| crystal | space group | system | method | remark | result |
|---|---|---|---|---|---|
| AcGaO3 | Pm-3m | - | DFT (r2SCAN) | - | shear modulus μ 112 GPa; elastic modulus (E) 280 GPa |
| trigonal As8Sb6Si8Te9 | P312 | - | hybrid DFT (HSE06) | - | calculated E_gap 0.94 eV |
| cubic Nb3O12Sr4Ti(110) slab | Im-3m | - | DFT (r2SCAN) | - | E_surf 1.48 J m-2 |
| CdMnFe4O8 | F-43m | temperature: 300, grain: 50 | Boltzmann equation in r2SCAN+U | without scattering by spins | directionally averaged κ_L at 300 K (BTE, r2SCAN+U) 10.20 W/m·K; smallest principal value of the lattice thermal conductivity tensor at 300 K from the Boltzmann transport equation with r²SCAN+U 10.20 W/m·K; κ_lat anisotropy ratio (max/min) at 300 K from BTE calculations using r2SCAN with a Hubbard U correction 1.00; mean phonon thermal conductivity κ_ph at 300 K and 50 nm grain size calculated using r2SCAN with a Hubbard U correction 4.1 W/m·K |
| monoclinic Ca7Nb8O24 | Pm | - | DFT (r2SCAN) | - | formation energy -3.08 eV per atom |
| PbGe2Te3 | P3m1 | - | r2SCAN+rVV10 | - | shear modulus μ 22 GPa; elastic modulus (E) 55 GPa |
| monoclinic AlBe2F7 | C2 | - | DFT (r2SCAN) | - | shear modulus μ 49 GPa; elastic modulus (E) 121 GPa |
| MgCoGe | P4/nmm | - | DFT (r2SCAN) | - | bulk modulus B 90 GPa |
| RbBaYWO6 | P42/mmc | - | DFT (r2SCAN) | - | r2SCAN phonon thermal conductivity in the a direction at 300 K from Boltzmann transport theory 4.09 W/m·K; κ_lat,b (300 K, BTE, r2SCAN) 4.09 W/m·K; c-axis lattice thermal conductivity at 300 K from the Boltzmann transport equation with r2SCAN 4.13 W/m·K; phonon mean free path at 50% cumulative lattice thermal conductivity at 300 K (BTE, r2SCAN) 13.0 nm; κ_L (avg., isotopically pure, 300 K, r2SCAN-BTE) 4.13 W/m·K; proportion of heat-carrying phonon scattering due to four-phonon interactions in an r2SCAN BTE calculation at 300 K 11.7 % |
| monoclinic CdLiNbO6Ti(110) slab | Pc | - | DFT (r2SCAN) | - | E_surf 0.99 J m-2 |
| rhombohedral Ag7NaO24Ta8 | R3 | - | DFT (r2SCAN) | - | mass per unit volume 8.02 g/cm3; decomposition energy ΔE_d (compound minus competing phases) 26 meV per atom; cohesive energy 6.11 eV per atom |
| BiSbAs2 | P3m1 | - | r2SCAN+rVV10 | - | formation energy 0.02 eV per atom |
| RbAuZn | P-3m1 | (01-12) surface | DFT (LDA) | - | work function 3.26 eV |
| FeBe4B | R3m | - | DFT (LDA) | - | volume 7.1 A^3/atom |
| rhombohedral B2Mg2O | R-3m | - | DFT (r2SCAN) | - | formation energy -1.22 eV per atom |
| cubic MnO3Sr(110) slab | - | - | r2SCAN+U | - | valence band maximum below the vacuum level 6.53 eV |
| monoclinic CaNi3O5(10-1) slab | P2_1/m | - | DFT (r2SCAN) | - | E_surf 1.06 J m-2 |
| hexagonal Be3V2Zn(10-10) slab | P6_3/mmc | - | DFT (PBEsol) | - | work function 4.55 eV |
| rhombohedral Ni3O6Si | R3 | double counting: following, bands: r2scan, kelvin: 600, wavelength: 633 | r2SCAN+DMFT at 600 K with no U on the anions | - | PM-state gap in the DMFT optical-response calculation 1.2 eV; 633 nm optical reflectivity within DMFT 17 %; DMFT absorption coefficient at 633 nm 13.3 per μm; photon energy at which an insulator's DMFT absorption coefficient reaches 5 μm⁻¹ 1.2 eV; solar-weighted absorptance of a 200 nm layer from dynamical mean-field theory 77 % |
| tetragonal ordered Ta0.2Nb0.8C(310) slab | I4/m | - | DFT (r2SCAN) | - | E_surf 1.60 J m-2 |
| monoclinic O11V2W2 | P2_1/c | - | r2SCAN+U | - | mass per unit volume 5.08 g/cm3; decomposition energy ΔE_d (compound minus competing phases) 27 meV per atom |
| tetragonal C3Mo2V2 | I4/mmm | - | DFT (r2SCAN) | - | bulk modulus B 297 GPa |
| orthorhombic B4WY | Pbam | - | r2SCAN+rVV10, without spin-orbit coupling, over all directions | - | average electron effective mass 0.51 m_e |
| sulvanite-type Cu3Te4V(211) slab | - | - | r2SCAN+rVV10 | may be polar | E_surf 0.72 J m-2 |